At the PBE+D3(BJ) level, Sn2S2SeTe (P3m1) (+1.5% biaxial strain in the (0001) plane) shows a strain perpendicular to the (0001) plane of -1.300 %.
At the HSE03 level, silver tantalate (AgTaO₃) (R3̄c, no. 167) shows a calculated minimum direct band gap of 3.157 eV.
According to DFT-PBE, WO3 (Cmcm) has an a-axis lattice constant of 5.512 angstrom, a cell length b of 5.537 angstrom, a c-axis lattice parameter of 7.537 angstrom, a ρ of 6.694 g/cc, a mean nearest-neighbour distance of 1.823 angstrom and a shortest bond length from O to its first coordination sphere of 1.794 angstrom. In the lab, WO3 (P21/c) shows a density of 7.27 g/cm³.
At the GFN1-xTB (tight binding) level, AuC6 (P6/mmm) (remark: doubtful: it relaxed to a cell whose proportions differ from the given one's by over 8%) shows a volume per atom of 14 Å³ per atom.